Computed values

formula  space group  theory  result
ZrTa3N4  Pm-3m  DFT-r2SCAN  density 13.10 g/cm³; energy above competing phases 310 meV/atom; cohesive energy 7.29 eV/atom; states at Fermi level 0.39 per eV per atom
CuSrLi  C2/m  DFT-r2SCAN  density 3.25 g/cm³; energy above competing phases 44 meV/atom; cohesive energy 2.43 eV/atom; states at Fermi level 0.55 per eV per atom
Y3GeN  P4/mbm  DFT-PBEsol  density 5.78 g/cm³; energy above competing phases 85 meV/atom; states at Fermi level 0.81 per eV per atom
La2O  P4/mmm  DFT-r2SCAN  density 7.05 g/cm³; energy above competing phases 40 meV/atom; cohesive energy 5.57 eV/atom; states at Fermi level 0.99 per eV per atom
Nb3Se4  P63/m  DFT-r2SCAN  density 6.41 g/cm³; energy above competing phases -48 meV/atom; cohesive energy 5.23 eV/atom; states at Fermi level 0.46 per eV per atom
MnPt2Si  Pmmm  DFT-r2SCAN  density 13.49 g/cm³; energy above competing phases 204 meV/atom; cohesive energy 5.34 eV/atom; states at Fermi level 0.38 per eV per atom
La2Sc2O  P4/mmm  DFT-r2SCAN  density 5.27 g/cm³; energy above competing phases 3 meV/atom; cohesive energy 5.03 eV/atom; states at Fermi level 0.65 per eV per atom
Bi2FeZr6  P-62m  DFT-r2SCAN  density 8.44 g/cm³; energy above competing phases -18 meV/atom; cohesive energy 5.16 eV/atom; states at Fermi level 0.63 per eV per atom